Calculated properties

Crystal  Symmetry  Theory  Result
intermetallic Ti3TaCo2  P4/mmm  r²SCAN  Bader partial charge averaged over Ti sites 1.19 e; Bader partial charge averaged over Ta sites -0.88 e; Bader partial charge averaged over Co sites -1.35 e
intermetallic MoIrPt  Imm2  r²SCAN  wavelength of the reflectance dip 740 nm; dip reflectance 64 %